Calculated properties

LDA on r2SCAN+rVV10 geometries predicts that a vacuum-separated HfO2 (100) slab containing 6 cation planes and constructed from the non-centrosymmetric orthorhombic structure (space group Pca2_1) (P ∥ c, bare 1×2 surface cell (51 Å²), 1 Zr_Hf in the middle of the film) (remark: not checked against measurements) has a solution energy (taking up monoclinic ZrO2 and giving off monoclinic HfO2) of -0.015 eV per Zr and a magnitude of the change on doping in the vacuum-level step of 0.03 eV.